First-principles data

* MoSi2 in I4/mmm, 0.2 at.% excess Mo: r²SCAN + dilute-defect thermodynamics (remark: this method missed its lab check on diffusion in compounds; uses lower magnetic states in which it wasn't relaxed; may not be converged with the cell's size) total effective activation energy Q for diffusion perpendicular to the c axis by the Mo antisite/vacancy defect pair at 300 °C, sum of formation and migration terms 1.27 eV